First-principles data

compound, symmetry, system, functional, volume [Å³ per atom]
La₃P₂Se, C2/m, -, r²SCAN, 28.1
VCo, Cmmm, -, GGA-PBEsol, 11.3
Ag₂HgSnS₄, I-42m, -, LDA, 23.3
HfPdAuIn, Imm2, -, r²SCAN, 18.3
Ga₃AlPAs₃, Pmm2, -, MACE-MPA-0 (machine-learned potential), 22.8
MgSn₄Se₅, R-3m, +1% (0001) biaxial strain, LDA, 25.0
Ti₂Ru₃IrAl₂, I-4m2, -, PET-MAD-S 1.6 (machine-learned potential), 13.9
In3GaSe3S, R3m, -, r2SCAN+D3(BJ), 27.5